Calculated properties

SiO$_2$ (amorphous, surface OH: 4.1 nm⁻²), band of the rock of CH3 bonded to Si (mixed with the antisymmetric Si-C stretch of CH3 bonded to Si; the 3rd highest in wavenumber of 3 such; one mode per cell) at the reacting site after the step O-H* + SiMe3(OMe) → O-SiMe2(OMe)* + CH4, 1.5 nm² per periodic cell by rev-vdW-DF2 (remark: such values missed their lab check in r2SCAN+rVV10; one small patch, and a learned potential made the glass; the product may have lower forms) → harmonic wavenumber 676 cm⁻¹